Task: estimate the r2SCAN+U+rVV10 result for Tl<sub>2</sub>Fe(CO<sub>3</sub>)<sub>2</sub> [C2/m].
Answer: energy of formation -1.40 eV/atom

Q: What does r²SCAN give for La2Pt4Ga3Bi [P-4m2]?
A: The energy of formation is -0.96 eV/atom.

Q: What does r²SCAN give for NaTl<sub>2</sub>IrO<sub>6</sub> [R3]?
A: The energy of formation is -0.96 eV/atom.

Q: What does r2SCAN+rVV10 give for PdO2 [P63mc]?
A: The energy of formation is -0.47 eV/atom.

Task: estimate the r²SCAN result for Ca<sub>2</sub>Ir<sub>3</sub>PdSi<sub>4</sub> [P-4m2].
Answer: energy of formation -0.91 eV/atom

Task: estimate the r²SCAN result for Ta<sub>3</sub>MoMn<sub>2</sub> [P4/mmm].
Answer: energy of formation -0.10 eV/atom

Q: What does r2SCAN+rVV10 give for CaGa<sub>6</sub>Se<sub>10</sub> [C2]?
A: The energy of formation is -0.88 eV/atom.

Task: estimate the r²SCAN result for Y<sub>2</sub>MnPt<sub>3</sub>Si<sub>4</sub> [P-4m2].
Answer: energy of formation -1.08 eV/atom

Task: estimate the r²SCAN result for MgPd2Zn2 [P4/mbm].
Answer: energy of formation -0.48 eV/atom

Q: What does r²SCAN give for Pt<sub>3</sub>AgAu<sub>2</sub> [P-3m1]?
A: The energy of formation is -0.01 eV/atom.

Task: estimate the r²SCAN result for Hf<sub>3</sub>NiCu<sub>2</sub>Zn<sub>3</sub> [P-62m].
Answer: energy of formation -0.29 eV/atom

Q: What does r2SCAN+rVV10 give for Rb<sub>3</sub>U<sub>2</sub>PuTe<sub>6</sub> [C2/m]?
A: The energy of formation is -1.32 eV/atom.

Q: What does r²SCAN give for ScNi<sub>3</sub>C [Pm-3m]?
A: The energy of formation is -0.24 eV/atom.

Task: estimate the r2SCAN+rVV10 result for Rb<sub>3</sub>Ta<sub>2</sub>NCl<sub>10</sub> [I4/mmm].
Answer: energy of formation -1.95 eV/atom

Task: estimate the r²SCAN result for Sc3InSe [P21/m].
Answer: energy of formation -0.91 eV/atom

Task: estimate the r²SCAN result for K<sub>5</sub>TlMo<sub>4</sub>O<sub>16</sub> [P2/m].
Answer: energy of formation -2.13 eV/atom

Task: estimate the r2SCAN+U result for FeLi4O6Sn [C2].
Answer: energy of formation -1.97 eV/atom

Q: What does r²SCAN give for HfCr<sub>6</sub>Ge<sub>6</sub> [Amm2]?
A: The energy of formation is -0.12 eV/atom.

Q: What does r²SCAN give for Fe3Al2Si3 [P-1]?
A: The energy of formation is -0.29 eV/atom.

Task: estimate the r²SCAN result for ScNi<sub>6</sub>Ga<sub>6</sub> [Immm].
Answer: energy of formation -0.48 eV/atom

Task: estimate the r2SCAN+rVV10 result for Na2TlTbCl6 [R3].
Answer: energy of formation -2.17 eV/atom

Q: What does r²SCAN give for Ca3USc2P6 [C2/m]?
A: The energy of formation is -1.43 eV/atom.

Q: What does r2SCAN+rVV10 give for ErYCl3 [C2/m]?
A: The energy of formation is -2.23 eV/atom.

Q: What does r²SCAN give for Ra<sub>2</sub>YbSnO<sub>6</sub> [Fm-3m]?
A: The energy of formation is -2.62 eV/atom.